DFT results

According to DFT-HSE06, ordered Cd0.5Zn0.5O (No. 156) (-1% uniaxial strain along [0001]) has a calculated band gap of 1.3 eV.

At the DFT-PBEsol level, O8PbSi2Sn (No. 6) shows a calculated band gap of 0.8 eV.

At the DFT-r2SCAN level, N6Sc5Y (No. 47) (+0.8% biaxial strain in the (001) plane) shows a calculated band gap of 0.3 eV.

According to PBE+rVV10L, Mo2S6W (No. 8) (+1.5% biaxial strain in the (001) plane) has a calculated band gap of 0.7 eV.